DFT results

tetragonal ZrSiS [P4/nmm] by r²SCAN => reflectance (450 nm) 42 %, reflectance (550 nm) 45 %, reflectance (633 nm) 44 %, reflectance (650 nm) 43 %
monoclinic intermetallic Ca<sub>2</sub>Mg<sub>3</sub>Ga [Cm] by r²SCAN => wavelength (dip in reflectance) 520 nm, reflectance (dip in reflectance) 62 %
orthorhombic intermetallic Sc<sub>2</sub>RhPdGa<sub>4</sub> [Amm2] by r²SCAN => permittivity at 633 nm (ε1) -1.8, permittivity at 633 nm (ε2) 16
trigonal sodium calcium actinium bromide (NaCaAcBr<sub>6</sub>) [P-31c] by r2SCAN+rVV10 => energy above hull 79 meV/atom, cohesive energy 3.94 eV/atom, density 4.11 g/cm³, formation energy with spin-orbit coupling -2.147 eV/atom
orthorhombic RbH<sub>2</sub>SeI [Pmma] by HSE06 => computed least direct gap 4.56 eV, computed band gap with spin-orbit coupling 4.36 eV, computed least direct gap with spin-orbit coupling 4.36 eV
hexagonal lanthanum gold silicide (LaAuSi) [P6<sub>3</sub>/mmc] by r²SCAN => electrons per atom (filled shells, La 5d) 2.0, band centre from the Fermi level (filled shells, La 5d) -2.73 eV, electrons per atom (filled shells, La 4f) 0.2, band centre from the Fermi level (filled shells, La 4f) -1.98 eV, electrons per atom (filled shells, Au 5d) 9.5, band centre from the Fermi level (filled shells, Au 5d) -5.40 eV
V2Pd5Pt4 [P2/m] by r²SCAN => plasma frequency 3.19 eV, rms Fermi velocity 2.58 ×10⁵ m/s, resistivity times mean free path 14.5 ×10⁻¹⁶ Ω m², lowest plasma frequency 2.21 eV, highest plasma frequency 4.29 eV, resistivity times mean free path along best axis 9.37 ×10⁻¹⁶ Ω m²
Ba2CaSnS4 [P2/m] by HSE06 => computed band gap 2.13 eV
rhombohedral strontium arsenide (Sr<sub>3</sub>As) [R-3m] by r2SCAN+rVV10 => permittivity at 633 nm (ε1) 0.18, permittivity at 633 nm (ε2) 5.7
monoclinic CuCoOS [P2<sub>1</sub>/m] by r²SCAN => largest spin moment within a sphere 2.28 μB
Cu3Au-type ScIr<sub>3</sub> by r²SCAN => reflectance (450 nm) 53 %, reflectance (550 nm) 69 %, reflectance (633 nm) 66 %, reflectance (650 nm) 66 %
monoclinic Na<sub>4</sub>Ni<sub>3</sub>Sb<sub>2</sub>O<sub>10</sub> [C2/m], Sb-121 Mossbauer data by r²SCAN => isomer shift against InSb (Sb) 6.94 mm/s, quadrupole coupling (Sb) 4.47 mm/s, field gradient Vzz (Sb) -10.2 ×10²¹ V/m², field gradient's asymmetry (Sb) 0.21
MnVO4·H2O [C2/c] by r2SCAN+U => quadrupole coupling size (V) 2.07 MHz, highest NQR line (V) 0.417 MHz, field gradient Vzz (H) 3.30 ×10²¹ V/m², field gradient's asymmetry (H) 0.09, quadrupole coupling size (H) 0.228 MHz, highest NQR line (H) 0.176 MHz
monoclinic Tl<sub>2</sub>Cd<sub>2</sub>TeO<sub>6</sub> [C2/m] by r²SCAN => electrons per atom (filled shells, Te 5s) 0.7, band centre from the valence band top (filled shells, Te 5s) -9.55 eV, electrons per atom (filled shells, Te 5p) 1.3, band centre from the valence band top (filled shells, Te 5p) -5.19 eV, electrons per atom (filled shells, O 2p) 5.1, band centre from the valence band top (filled shells, O 2p) -2.62 eV
orthorhombic intermetallic Pd<sub>3</sub>Be [Cmcm] by r²SCAN => volume 13.1 Å³/atom
orthorhombic intermetallic Sc<sub>8</sub>Ru<sub>2</sub>Sn [Imm2] by r²SCAN => absorption of a small sphere in water (400 to 700 nm) 13 μm²/μm³, absorption of a small sphere in water (700 to 1350 nm) 5.2 μm²/μm³